DFT results

| Crystal | Space group | Functional | Density [g/cm³] | Energy above competing phases [meV/atom] | Cohesive energy [eV/atom] | States at Fermi level [per eV per atom] |
|---|---|---|---|---|---|---|
| CaOs2B2 | Fddd | r²SCAN | 9.99 | 50 | 6.40 | 0.52 |